Ba2Pd5Ge4 (space group Cmce), r2SCAN structure, axes c < a < b by HSE06 -> Sharvin conductance per unit area through the (001) plane 0.311 ×10¹⁵ S/m², Sharvin conductance per unit area through the (100) plane 0.246 ×10¹⁵ S/m², Sharvin conductance per unit area through the (010) plane 0.196 ×10¹⁵ S/m², Sharvin conductance per unit area through the (110) plane 0.231 ×10¹⁵ S/m², Sharvin conductance per unit area through the (101) plane 0.305 ×10¹⁵ S/m², Sharvin conductance per unit area through the (011) plane 0.295 ×10¹⁵ S/m²
zinc-blende ZnTe, point defect H_i by DD-RSH-CAM (remark: this method missed its lab check) -> q_max (stable charge states) 1 e, lowest stable net charge -1 e
W(110) with 0.9×10¹⁴ cm⁻² F adsorbed on the terrace, etch step *WOF3 + *F → WOF4(g) (the W is an adatom, and takes F from the terrace), 1.13 nm^2 surface supercell by r2SCAN+rVV10 (remark: not checked against measurements; a higher saddle may lie on the way) -> activation barrier 0.88 eV, reverse reaction barrier with the products still adsorbed 0.16 eV, maximum energy climb along the path through desorption, from any state to a later one 4.06 eV
non-crystalline silicon oxycarbide containing 9 atom % C but no H (simulation cell Si42C10O64), reaction Si-C + HF → Si-F + H-C of one molecule with one Si-C bond, search over bonds of this kind, lowest result by r2SCAN on r2SCAN+rVV10 geometries (remark: barely checked against measurements; the glass is a bond-switching model; probably about 0.2 eV too low, to judge by coupled cluster on molecules) -> TS energy (relative to the isolated molecule and bare glass) 0.88 eV
an extra Cu atom in organosilicate glass (SiCOH) with one methyl group to each Si, charge -1, Fermi level at mid-gap, mean over cells' lowest sites by HSE06 on r2SCAN geometries (remark: not checked against measurements; the glass is a bond-switching model) -> solution energy relative to a free Cu atom 0.91 eV
cubic gold (space group Fm-3m, No. 225), free-standing [111] NW (diameter 0.77 nm), 19 atoms per period by RPBE on rescaled r2SCAN geometries (remark: partly reconstructed from the ideal cut) -> DOS at EF 0.379 states/(eV atom)
In-Ga-Zn oxide (amorphous, 3:2:1 metal atomic ratio), 24 Ga atoms, undefected host, quenched structure no. 2 by r²SCAN (remark: not checked against measurements; a learned potential made the glass) -> SD over atoms of the Ga 1s chemical shift (initial state) 0.33 eV, most negative initial-state Ga 1s XPS chemical shift from the mean binding energy -0.66 eV, initial-state EB,max − ⟨EB⟩ for the Ga 1s level of these atoms 0.77 eV
isolated neutral Re–Hg diatomic system, different orbitals for different spins, lowest state found by scalar-relativistic r2SCAN -> net number of unpaired electrons at 0.45 Å 1, net number of unpaired electrons at 0.5 Å 1, net number of unpaired electrons at 0.6 Å 1, net number of unpaired electrons at 0.7 Å 3, net number of unpaired electrons at 0.8 Å 3, net number of unpaired electrons at 0.9 Å 3
gaseous Bi(SiH3)3⁻, doublet, anion of: tris(silyl)bismuth by ωB97X-D3(BJ) -> net atomic charge of bismuth in the Hirshfeld scheme -0.17 e, least positive Hirshfeld charge on one silyl ligand -0.32 e, most positive Hirshfeld charge on one silyl ligand -0.19 e, Bi Hirshfeld spin population 0.34, lowest Hirshfeld spin population on one silyl ligand 0.04, highest Hirshfeld spin population on one silyl ligand 0.30
polar orthorhombic (Pca21) ZrO2 with In on 12.5% of the cation sites and Nb on 12.5% of the cation sites, stress-free, one quasi-random Zr24In4Nb4O64 cell, single domain, axis 1 the long one and 3 along the polarization as counted from fluorite by PBEsol (remark: not checked against measurements) -> e33 -1.82 C m⁻², e31 -2.62 C m⁻², e32 -2.01 C m⁻², e15 -0.39 C m⁻², e24 0.78 C m⁻²
amorphous SiOCN with 11% H (modelled as Si40O40N18C10H14), one He atom, at one cell's bottleneck, in a ring of 8 Si, 1 C, 2 N and 5 O atoms, centred 2.13 Å from the nearest atom of the undisturbed glass, closest contact He to H 2.19 Å by r2SCAN on r2SCAN+rVV10 geometries (remark: not checked against measurements; the glass is a bond-switching model) -> overall permeation barrier along the optimal minimum-energy path (MEP) through the glass, referenced to the isolated gas species 0.09 eV, migration barrier from the lowest-energy site to the highest saddle point on the most favorable path through the glass 0.09 eV
SiH2Cl* → SiHCl* + H* on Ni(111) by harmonic transition-state theory on r2SCAN+rVV10//rev-vdW-DF2 (remark: the same calculation in rev-vdW-DF2 missed its lab check on barriers) -> log10 kf(200 °C) in s⁻¹ 11.4, log10 kf(300 °C) in s⁻¹ 11.7, log10 kf(400 °C) in s⁻¹ 12.0, log10 of the reverse rate constant in s⁻¹ at 300 °C, per site at unit coverages 11.7
gas-phase dissociation AlH2(iBu) → AlH(iBu) + H by ωB97M-V//ωB97X-D3(BJ) (remark: not checked against measurements) -> energy required to break the bond at T = 0 K 3.66 eV
a-Si3N4 surface at coverages of 4.3 nm⁻² for F and 4.3 nm⁻² for NH, inhibitor layer of (dimethylamino)trimethylsilane (bound by SiMe3(NMe2) → SiC3H9* + C2H6N*, opening a bond of the surface), simulation cell cross-section 1.16 nm² by r2SCAN+rVV10 (remark: this method missed its lab check on layers' densities and losses; another form might fill its gaps; one patch of a glass that a learned potential made; the slab has a lower form; this layer may not form) -> saturation coverage, until sites run out or further molecules gain over 0.6 eV less than the first 0.9 molecules per nm²
adsorbed OCH3 on alpha-cristobalite SiO2(101), 4.9 single SiOH/nm², undissociated, 0.61 molecules/nm² by r2SCAN+rVV10 -> deformation energy of the surface 0.22 eV, ΔE_def of the adsorbate 0.01 eV, adsorbate-slab interaction energy, excluding deformation energies -0.77 eV, non-local van der Waals contribution to the adsorption energy -0.11 eV, ΔZPE of adsorption 0.06 eV, highest adsorbate harmonic frequency 3054 cm^-1
cubic cobalt disilicide (space group Fm-3m, No. 225), point defect Sn_Co by r2SCAN + defect scattering theory (remark: not checked against measurements) -> residual resistivity per atomic percent in the dilute limit 4.91 μΩ cm per at.%
one Bi atom on free-standing pristine monolayer 1H-NbS2, where it lands, in a periodic sheet of 48 atoms by rev-vdW-DF2 -> electron work function at the surface on the atom's side 5.25 eV
Be interstitial in a-Ti42C17N41, initially placed in the largest voids and relaxed, averaged over sites by PBEsol on r2SCAN geometries (remark: the same calculation in r2SCAN missed its lab check; a learned potential made the glass; other atoms move most in some hops; some hops end in hardly any well; some hops don't start from their lowest state; single hops understate the barrier to diffusion) -> smallest single-jump activation barrier 0.63 eV, solution energy at the transition state of the lowest-barrier hop (bulk Be reference) -0.15 eV
the reaction CCHCHC(C)O* → CHCHC* + CCO* on Rh(211) by r2SCAN+rVV10//rev-vdW-DF2 (remark: the same calculation in rev-vdW-DF2 missed its lab check; the slab's lower magnetic state isn't used) -> activation energy (Ea) relative to the adsorbed reactant state 1.24 eV
aluminum on the gallium site with added hydrogen near the interface of a-HfO2 on a-InGa3Zn2O8, d_int = 1.1 Å (in a-InGa3Zn2O8, from interface #1) by HISS (remark: one site in one model; shallow levels aren't counted) -> charge state stable throughout the band gap of amorphous InGa3Zn2O8 1 e
reaction Ta(CH3C(CH2)(CH3)N)(N(CH3)2)3* → Ta(N(CH3)2)3* + CH3C(CH2)(CH3)N* on Al-terminated Al3Ta(110) by rev-vdW-DF2 (remark: this method missed its lab check) -> activation energy (Ea) relative to the adsorbed reactant state 2.18 eV
clean ruthenium (0001) surface, (cyclopentadienyl)tris(dimethylamido)hafnium adsorbed on a full inhibitor layer of 2,2,6,6-tetramethyl-3,5-heptanedione (enol) (bound by Hthd → C11H19O2* + ½ H2; 1.9 per nm²), simulation cell cross-section 1.57 nm² by r2SCAN+rVV10 (remark: not checked against measurements) -> molecular adsorption energy, E(surface + molecule) − E(surface) − E(molecule) -0.70 eV
Sn single atom + 2 V_Se (adjacent, both top layer) in free-standing 1H-WSe2 monolayer by rev-vdW-DF2 on r2SCAN+rVV10 geometries (remark: not checked against measurements) -> through-sheet diffusion barrier from above, starting at the landing site 5.00 eV, Eb(bottom→top) through the sheet, referenced to the landing site 2.87 eV
a 3-atom Rh cluster on bare α-Al2O3(0001), lowest form found, unreacted with the surface by r2SCAN+rVV10 (remark: this method missed its lab check; the flat form isn't level) -> cluster binding energy per atom vs. separated adatoms on the surface (positive = bound) 1.05 eV, adatom detachment energy (one atom, final state an isolated adatom) 1.77 eV, excess energy per atom relative to the bulk metal 2.63 eV, cohesive energy per atom of the adsorbed cluster, including its bonding to the surface, vs. free atoms (positive = bound) 3.16 eV